* ZrW2Fe9 (R-3m): r2SCAN average Bader volume per Zr atom 13.8 Å^3, average Bader volume per W atom 17.1 Å^3, average Bader volume per Fe atom 12.3 Å^3
* ScNi2RuC (P4/mmm): r2SCAN average Bader volume per Sc atom 9.9 Å^3, average Bader volume per Ni atom 12.5 Å^3, average Bader volume per Ru atom 16.9 Å^3, average Bader volume per C atom 8.2 Å^3
* BaAs (Immm): r2SCAN+rVV10 average Bader volume per Ba atom 31.6 Å^3, average Bader volume per As atom 43.3 Å^3
* Ta5Ga4 (P63/mcm): r2SCAN average Bader volume per Ta atom 16.1 Å^3, average Bader volume per Ga atom 16.5 Å^3
* Rb6OTe2 (P-3m1): r2SCAN+rVV10 average Bader volume per Rb atom 29.7 Å^3, average Bader volume per O atom 20.8 Å^3, average Bader volume per Te atom 62.0 Å^3
* Sc2O2S (P-3m1): r2SCAN average Bader volume per Sc atom 8.9 Å^3, average Bader volume per O atom 12.9 Å^3, average Bader volume per S atom 23.9 Å^3
* Rb2ReH9 (P-62m): r2SCAN average Bader volume per Rb atom 29.2 Å^3, average Bader volume per Re atom 13.4 Å^3, average Bader volume per H atom 9.9 Å^3
* Y5In3Al (P63/mcm): r2SCAN average Bader volume per Y atom 18.9 Å^3, average Bader volume per In atom 40.2 Å^3, average Bader volume per Al atom 29.4 Å^3